Compound, Space group, System, Method, Remark, Result
Ir2RhCo4Ni, P4/mmm, -, r²SCAN, doubtful, shear modulus (VRH average) 103.2 GPa; Young's modulus (Voigt–Reuss–Hill average) 269.6 GPa; elastic stiffness c11 313.4 GPa; elastic stiffness c12 170.3 GPa; elastic stiffness c13 201.1 GPa; elastic stiffness c33 313.9 GPa
Mn3PdNi4, I4/mmm, -, SevenNet-0 (machine-learned potential), doubtful: it relaxed to a cell whose proportions differ from the given one's by over 8%, shear modulus (VRH average) 48.92 GPa; Young's modulus (Voigt–Reuss–Hill average) 132.2 GPa; elastic stiffness c11 204.4 GPa; elastic stiffness c12 123.2 GPa; elastic stiffness c13 123.8 GPa; elastic stiffness c33 181.4 GPa
strontium boride, Pm-3m, -, optB88-vdW, -, shear modulus (VRH average) 112.1 GPa; Young's modulus (Voigt–Reuss–Hill average) 268.6 GPa; elastic stiffness c11 413.5 GPa; elastic stiffness c12 15.31 GPa; elastic stiffness c44 74.83 GPa; ν_VRH 0.198
Ta3Ir2, P4/mmm, -, PET-OMAD-S (machine-learned potential), -, shear modulus (VRH average) 69.28 GPa; Young's modulus (Voigt–Reuss–Hill average) 190.1 GPa; elastic stiffness c11 392.5 GPa; elastic stiffness c12 134.6 GPa; elastic stiffness c13 202.8 GPa; elastic stiffness c33 369.1 GPa
Ca2PdCuP2, P-6m2, -, PET-OMAD-S (machine-learned potential), -, shear modulus (VRH average) 41.83 GPa; Young's modulus (Voigt–Reuss–Hill average) 107.0 GPa; elastic stiffness c11 178.4 GPa; elastic stiffness c12 85.75 GPa; elastic stiffness c13 39.49 GPa; elastic stiffness c33 96.85 GPa
Fe2Pd7, P-31m, -, MACE-MPA-0 (machine-learned potential), -, shear modulus (VRH average) 60.78 GPa; Young's modulus (Voigt–Reuss–Hill average) 162.0 GPa; elastic stiffness c11 247.2 GPa; elastic stiffness c12 118.1 GPa; elastic stiffness c13 103.6 GPa; elastic stiffness c33 310.8 GPa
BaOsGeO6, P-31c, -, MACE-MPA-0 (machine-learned potential), -, shear modulus (VRH average) 33.52 GPa; Young's modulus (Voigt–Reuss–Hill average) 89.04 GPa; maximum phonon frequency at Γ (simulation cell) 682.7 cm⁻¹; energy relative to the ordered P312 structure -1.843 meV per atom; ν_VRH 0.328; longitudinal sound velocity vl (polycrystalline) 4.665 km/s
MgSc2Se2Te2, C2, on the lattice of MgAl2Se2Te2, PET-MAD-S 1.6 (machine-learned potential), -, shear modulus (VRH average) 7.26 GPa; Young's modulus (Voigt–Reuss–Hill average) 20.51 GPa; ν_VRH 0.413; longitudinal sound velocity vl (polycrystalline) 3.377 km/s; vt (polycrystal) 1.299 km/s; θD from the mean sound velocity 142.6 K
SrPdPb3, I4mm, -, GGA-PBEsol, -, shear modulus (VRH average) 5.47 GPa; Young's modulus (Voigt–Reuss–Hill average) 15.88 GPa; elastic stiffness c11 58.58 GPa; elastic stiffness c12 51.62 GPa; elastic stiffness c13 50.24 GPa; elastic stiffness c33 66.50 GPa
V2WMo2, R-3m, -, PET-OMat-S (machine-learned potential), -, shear modulus (VRH average) 74.04 GPa; Young's modulus (Voigt–Reuss–Hill average) 200.9 GPa; elastic stiffness c11 326.4 GPa; elastic stiffness c12 178.2 GPa; elastic stiffness c13 195.4 GPa; elastic stiffness c33 312.0 GPa
Ti5Co4Al, P4/mmm, -, EAM (force field), doubtful: it relaxed to a cell whose proportions differ from the given one's by over 8%, shear modulus (VRH average) 38.86 GPa; Young's modulus (Voigt–Reuss–Hill average) 105.1 GPa; elastic stiffness c11 165.0 GPa; elastic stiffness c12 75.40 GPa; elastic stiffness c13 113.3 GPa; elastic stiffness c33 136.6 GPa
TiCo3Pd5, Imm2, -, SevenNet-l3i5 (machine-learned potential), -, shear modulus (VRH average) 58.76 GPa; Young's modulus (Voigt–Reuss–Hill average) 159.4 GPa; ν_VRH 0.356; longitudinal sound velocity vl (polycrystalline) 5.139 km/s; vt (polycrystal) 2.428 km/s; θD from the mean sound velocity 337.4 K
Na2NiH4, I4/mmm, -, r²SCAN, doubtful, shear modulus (VRH average) 30.70 GPa; Young's modulus (Voigt–Reuss–Hill average) 74.61 GPa; elastic stiffness c11 107.2 GPa; elastic stiffness c12 22.58 GPa; ν_VRH 0.215; longitudinal sound velocity vl (polycrystalline) 5.613 km/s
Ca2NiLi3Ga4, P-4m2, -, MACE-MPA-0 (machine-learned potential), -, shear modulus (VRH average) 14.90 GPa; Young's modulus (Voigt–Reuss–Hill average) 39.42 GPa; elastic stiffness c11 64.08 GPa; elastic stiffness c12 14.28 GPa; elastic stiffness c13 31.29 GPa; elastic stiffness c33 51.97 GPa
Nb2Os3Sn2, R3m, -, PET-OMat-S (machine-learned potential), -, shear modulus (VRH average) 82.80 GPa; Young's modulus (Voigt–Reuss–Hill average) 219.1 GPa; elastic stiffness c11 324.1 GPa; elastic stiffness c12 157.1 GPa; elastic stiffness c13 144.5 GPa; elastic stiffness c33 318.1 GPa
WPtGe, Pnma, -, PET-MAD-S 1.6 (machine-learned potential), -, shear modulus (VRH average) 51.36 GPa; Young's modulus (Voigt–Reuss–Hill average) 143.4 GPa; ν_VRH 0.396; longitudinal sound velocity vl (polycrystalline) 4.255 km/s; vt (polycrystal) 1.763 km/s; θD from the mean sound velocity 240.1 K